Simulation summary

crystal  space group  case  functional  remark  ²⁵Mg NQCC [MHz]  net unpaired spin inside the atomic Voronoi polyhedron [electrons]
periclase (magnesium oxide)  -  nitrogen-nitrogen pair (N$_\text{O}$–N$_\text{O}$), charge +2, spin 1, about D2h symmetry, nucleus: Mg with 5 O at 2.03 to 2.11 Å and 1 N at 2.34 Å, 2.34 Å from the atom with the most spin, mean of 4 alike  PBEsol on HSE06 geometries  -  4.00  0.028
HfO$_2$ (hafnium oxide)  Pca2$_1$  magnesium-tantalum pair (Mg$_\text{Hf}$–Ta$_\text{Hf}$), charge 0, spin 1/2, about C1 symmetry, nucleus: Mg with 7 O at 2.10 to 2.44 Å, part of the defect, 2.1 Å from the atom with the most spin  PBEsol on HSE06 geometries  this charge is never the stable one; the electron may be partly the host's own  8.37  -0.004